compound; case; functional; remark; ⁷¹Ga quadrupole coupling C_Q (eQV_zz/h) [MHz]
amorphous InGaZnO4 with a low mass density of 4.75 g cm⁻³; "Ga atom (bonded to 4 O; 2.92 Å from the defect) at interstitial H (charge +1; as a hydroxyl; nearest metals In at 2.8 Å, In at 2.8 Å, Ga at 2.8 Å, In at 2.9 Å and Ga at 2.9 Å)"; LAK on r2SCAN geometries; "such values missed their lab check; a learned potential made the glass"; 14.2